Calculated properties

Compound  Symmetry  Case  Theory  Remark  Result
ScZnIn2  Cmcm  (001) slab, t_film = 5.0 Å  mBEEF  doubtful  density of states within about 0.2 eV of the Fermi energy 0.698 states/eV per atom
Pt3Pd  P63/mmc  (0001) surface, 9.3 Å film  r2SCAN+D3(BJ)-ATM  doubtful  density of states within about 0.2 eV of the Fermi energy 1.681 states/eV per atom
NdNiSb2  P4/nmm  -  r²SCAN  -  density of states within about 0.2 eV of the Fermi energy 1.644 states/eV per atom; degree of spin polarisation around EF 63.83 %; largest local magnetic moment (spin contribution) 3.342 Bohr magnetons
CrIr3  Pm-3m  (111) slab, t_film = 4.4 Å  PBEsol  -  density of states within about 0.2 eV of the Fermi energy 1.250 states/eV per atom; largest local magnetic moment (spin contribution) 0.000 Bohr magnetons
NaPdTl2F6  I4/mmm  (100) slab, t_film = 5.9 Å  PBEsol  -  density of states within about 0.2 eV of the Fermi energy 0.508 states/eV per atom
Ta3AsP2  P-6m2  -  mBEEF  -  density of states within about 0.2 eV of the Fermi energy 0.160 states/eV per atom
V8Ru  I4/mmm  (110) slab, t_film = 12.6 Å  r²SCAN  -  density of states within about 0.2 eV of the Fermi energy 1.216 states/eV per atom
TiV2C  Cmcm  (010) surface, 4.3 Å film  rMS-RPBEl  -  density of states within about 0.2 eV of the Fermi energy 1.101 states/eV per atom
Hf2TiNbN4  I-4m2  (100) slab, t_film = 6.6 Å  r²SCAN  -  density of states within about 0.2 eV of the Fermi energy 0.404 states/eV per atom
PdGaF6  P-1  (010) slab, t_film = 11.2 Å  r2SCAN+SOC  -  density of states within about 0.2 eV of the Fermi energy 0.471 states/eV per atom
Fe2Al  P-3m1  (0001) surface, 12.7 Å film  LDA  -  density of states within about 0.2 eV of the Fermi energy 0.744 states/eV per atom; degree of spin polarisation around EF -21.93 %; largest local magnetic moment (spin contribution) 2.226 Bohr magnetons; magnetocrystalline anisotropy energy (MAE, easy axis positive) -0.071 meV atom⁻¹; magnetocrystalline anisotropy energy per unit film area (positive for an easy axis) -1.257 mJ/m²; mL (most magnetic element) 0.046 Bohr magnetons
WFe2Ni  I-4m2  (100) slab, t_film = 7.2 Å  HSEsol  -  density of states within about 0.2 eV of the Fermi energy 0.340 states/eV per atom; degree of spin polarisation around EF -37.94 %; largest local magnetic moment (spin contribution) 3.344 Bohr magnetons
Ti2Mo2Rh  I4/mmm  (110) slab, t_film = 4.4 Å  r²SCAN  -  density of states within about 0.2 eV of the Fermi energy 1.241 states/eV per atom
MgRhCuSn  F-43m  (110) slab, t_film = 6.7 Å  BEEF-vdW  doubtful  density of states within about 0.2 eV of the Fermi energy 0.490 states/eV per atom
Y4CoPd  C2/c  (110) surface, 12.7 Å film  r²SCAN  -  density of states within about 0.2 eV of the Fermi energy 1.116 states/eV per atom
NbPt  Pmma  (100) surface, 9.2 Å film  PBEsol  -  density of states within about 0.2 eV of the Fermi energy 1.027 states/eV per atom
WIr2In  P4/mmm  -  LDA  -  density of states within about 0.2 eV of the Fermi energy 0.444 states/eV per atom; avg. Fermi velocity vF 6.894 10⁵ m/s
Hf2Zr2VSe10  C2/m  atomically thin sheet, layer count 2  rVV10  -  density of states within about 0.2 eV of the Fermi energy 0.351 states/eV per atom; degree of spin polarisation around EF 79.32 %; largest local magnetic moment (spin contribution) 1.263 Bohr magnetons
Y2CoZn  Fm-3m  -  r2SCAN+rVV10  -  density of states within about 0.2 eV of the Fermi energy 0.674 states/eV per atom; avg. Fermi velocity vF 4.555 10⁵ m/s
MgNbPt2  P4/mmm  (110) slab, t_film = 10.1 Å  PBEsol  -  density of states within about 0.2 eV of the Fermi energy 0.606 states/eV per atom
SrZn3  R-3m  -  r2SCAN+SOC  -  density of states within about 0.2 eV of the Fermi energy 0.434 states/eV per atom; avg. Fermi velocity vF 7.230 10⁵ m/s
LaTaGe  -  slab cut parallel to the (100) plane, around 8 Å in thickness, indices relative to the ordered structure's axes  TM  -  density of states within about 0.2 eV of the Fermi energy 0.862 states/eV per atom
La2NiAgZn  P2_1/m  (001) slab, t_film = 20.7 Å  PBEsol  -  density of states within about 0.2 eV of the Fermi energy 0.787 states/eV per atom
Nb2CoAl3  P6_3/mmc  (10-10) slab, t_film = 13.3 Å  optB86b-vdW  -  density of states within about 0.2 eV of the Fermi energy 0.647 states/eV per atom
Mn2Ge  P63/mmc  (10-10) surface, 10.7 Å film  HISS  -  density of states within about 0.2 eV of the Fermi energy 0.214 states/eV per atom; degree of spin polarisation around EF -25.15 %; largest local magnetic moment (spin contribution) 4.262 Bohr magnetons
TiW2NbO8  Cmm2  (100) slab, t_film = 10.1 Å  HSE06  -  density of states within about 0.2 eV of the Fermi energy 0.282 states/eV per atom
YbZnSn  P6_3mc  -  r2SCAN+SOC  doubtful  density of states within about 0.2 eV of the Fermi energy 4.015 states/eV per atom
Ni2ZrGe2  P4/nmm  (100) slab, t_film = 7.6 Å  LDA  -  density of states within about 0.2 eV of the Fermi energy 0.743 states/eV per atom
HoNi2Ge2  I4/mmm  -  MS-B86bl  not the ground state  density of states within about 0.2 eV of the Fermi energy 1.111 states/eV per atom; degree of spin polarisation around EF -42.17 %; largest local magnetic moment (spin contribution) 3.769 Bohr magnetons
TaMo2  P4/mmm  -  PBEsol  -  density of states within about 0.2 eV of the Fermi energy 0.469 states/eV per atom; G_VRH 107.9 GPa; Young's modulus (Voigt–Reuss–Hill average) 284.2 GPa; elastic constant C11 446.8 GPa; elastic constant C12 163.3 GPa; elastic constant C13 165.3 GPa
VMo2C2  R-3m  (11-20) surface, 7.4 Å film  r²SCAN  -  density of states within about 0.2 eV of the Fermi energy 0.684 states/eV per atom
CrPd2Au6  C2/m  -  PBEsol  not the ground state  density of states within about 0.2 eV of the Fermi energy 0.495 states/eV per atom; degree of spin polarisation around EF 30.49 %; G_VRH 43.94 GPa; Young's modulus (Voigt–Reuss–Hill average) 121.7 GPa; largest local magnetic moment (spin contribution) 3.438 Bohr magnetons; Voigt-Reuss-Hill Poisson ratio ν_VRH 0.384